First-principles data

a single Mo adatom on Si(100)-(2×1), with one H on each dimer atom | r2SCAN+rVV10 (remark: the adatom is metastable, as it's lower once it enters or rearranges the surface; it lies within the top layers, so is no ordinary adatom) | closest Si separation at the energetically most favourable adsorption site 2.41 Å | vertical distance above the outermost atom of the clean surface, at the minimum-energy site -2.56 Å | Bader charge at the preferred adsorption site 0.25 e | absolute value of the Hirshfeld-projected spin moment on the adatom, most stable site 0.00 μ_B
individual silver atom on otherwise adsorbate-free NiSi(010) (Pnma indexing, smallest lattice constant b) | r2SCAN+rVV10 (remark: the thin slab distorts; the surface is metastable, as it has a lower form) | shortest interatomic distance to Si at the top of the lowest hopping barrier 2.43 Å | vertical distance above the clean surface's outermost atom at the saddle of the minimum-barrier hop 1.66 Å | Bader charge at the transition state for the most favourable hop -0.10 e | abs(m_s) of the adatom from Hirshfeld partitioning, saddle point of the lowest-barrier hop 0.00 μ_B
single Cu adatom on bare CoSi2(111), ending in a Si-Co-Si trilayer | r2SCAN+rVV10 | closest Si separation at the energetically most favourable adsorption site 2.36 Å | vertical distance above the outermost atom of the clean surface, at the minimum-energy site 0.77 Å | Bader charge at the preferred adsorption site 0.02 e | absolute value of the Hirshfeld-projected spin moment on the adatom, most stable site 0.00 μ_B
a single Mo adatom on Ta(110) with Si in a quarter of its top layer | r2SCAN+rVV10 (remark: the added element's arrangement is assumed) | closest Si separation at the energetically most favourable adsorption site 2.42 Å | vertical distance above the outermost atom of the clean surface, at the minimum-energy site 1.31 Å | Bader charge at the preferred adsorption site -0.50 e | absolute value of the Hirshfeld-projected spin moment on the adatom, most stable site 0.00 μ_B
single Ru adatom on the W(110) surface whose outermost layer is one-quarter Si | r2SCAN+rVV10 (remark: the added element's arrangement is assumed) | closest Si separation at the energetically most favourable adsorption site 2.28 Å | vertical distance above the outermost atom of the clean surface, at the minimum-energy site 1.38 Å | Bader charge at the preferred adsorption site -0.93 e | absolute value of the Hirshfeld-projected spin moment on the adatom, most stable site 0.51 μ_B